First-principles data

GGA-PBEsol run on zinc-blende CdSe, +2% biaxial strain in (001), no Poisson relaxation finished: mean distance to the nearest neighbour = 2.672 Å, shortest distance from Se to its first shell of neighbours = 2.672 Å, longest distance from Se to its first shell of neighbours = 2.672 Å
GGA-PBEsol run on MoRu2Al in Fm-3m, on the lattice of NbRu2Al finished: mean distance to the nearest neighbour = 2.651 Å, mean distance from the Mo site to its 8 nearest neighbours = 2.651 Å
GGA-PBE run on HfW3S4O4 in Cmmm, no. 65, in the unit cell of HfTi3S4O4 finished: mean distance to the nearest neighbour = 2.150 Å, mean distance from the W site to its first shell of neighbours = 2.026 Å
GGA-PBEsol run on sillimanite (Al2SiO5) in Pnma, no. 62, uniaxial [001] strain of +2%, laterally clamped finished: mean distance to the nearest neighbour = 1.692 Å, shortest distance from Si to its first shell of neighbours = 1.593 Å, longest distance from Si to its first shell of neighbours = 1.660 Å
GGA-PBE run on RhCo in R-3m, no. 166, +3% biaxial strain in (0001), no Poisson relaxation finished: mean distance to the nearest neighbour = 2.638 Å, shortest distance from Rh to its first shell of neighbours = 2.638 Å, longest distance from Rh to its first shell of neighbours = 2.720 Å
GGA-PBEsol run on GaAlPSb in Pmm2, +4.5% shear strain between [010] and [001] finished: mean distance to the nearest neighbour = 2.448 Å, shortest distance from Sb to its first shell of neighbours = 2.575 Å, longest distance from Sb to its first shell of neighbours = 2.620 Å
GGA-PBE run on Bi2Sb4Se3Te6, freestanding sheet, biaxially strained in plane by +1% finished: mean distance to the nearest neighbour = 3.013 Å, height between the outermost atoms = 7.163 Å, shortest distance from Se to its first shell of neighbours = 3.052 Å, longest distance from Se to its first shell of neighbours = 3.103 Å
r2SCAN meta-GGA run on SnGeTe2 in P4/mmm, no. 123, +3% biaxial strain in (001), no Poisson relaxation finished: mean distance to the nearest neighbour = 3.090 Å, shortest distance from Te to its first shell of neighbours = 3.090 Å, longest distance from Te to its first shell of neighbours = 3.184 Å
GGA-PBEsol run on TlGaAlP3 in Imm2, on the lattice of InGaAlP3 finished: mean distance to the nearest neighbour = 2.390 Å, mean distance from the Tl site to its 4 nearest neighbours = 2.545 Å
GGA-PBEsol run on FePt in Imm2, no. 44, +3.6% shear deformation between [100] and [010] finished: mean distance to the nearest neighbour = 2.615 Å, shortest distance from Pt to its first shell of neighbours = 2.599 Å, longest distance from Pt to its first shell of neighbours = 2.772 Å
GGA-PBE run on Na3SI in R3, no. 146, in the unit cell of Ag3SI finished: mean distance to the nearest neighbour = 2.644 Å, mean distance from the Na site to its 2 nearest neighbours = 2.474 Å
GGA-PBE run on NbMoCu3Al3 in Pm, +3% shear strain between [100] and [010] finished: mean distance to the nearest neighbour = 2.633 Å, shortest distance from Cu to its first shell of neighbours = 2.571 Å, longest distance from Cu to its first shell of neighbours = 2.939 Å
GGA-PBEsol run on Pt2GeSi in P21/m, +3% biaxial strain in the (010) plane, other dimensions held finished: mean distance to the nearest neighbour = 2.466 Å, shortest distance from Si to its first shell of neighbours = 2.424 Å, longest distance from Si to its first shell of neighbours = 3.022 Å
GGA-PBE run on WMoO6 in Pmm2, no. 25, +1.5% biaxial strain in (010), no Poisson relaxation finished: mean distance to the nearest neighbour = 1.830 Å, shortest distance from Mo to its first shell of neighbours = 1.714 Å, longest distance from Mo to its first shell of neighbours = 1.939 Å
GGA-PBEsol run on Bi2Te2Se, sheet, +2.4% biaxial strain in its plane finished: mean distance to the nearest neighbour = 3.058 Å, height between the outermost atoms = 7.016 Å, shortest distance from Te to its first shell of neighbours = 3.050 Å, longest distance from Te to its first shell of neighbours = 3.050 Å
GGA-PBE run on Sn4Ge2SeTe5 in P3m1, no. 156, +3% biaxial strain in (0001), no Poisson relaxation finished: mean distance to the nearest neighbour = 3.010 Å, shortest distance from Sn to its first shell of neighbours = 2.933 Å, longest distance from Sn to its first shell of neighbours = 3.458 Å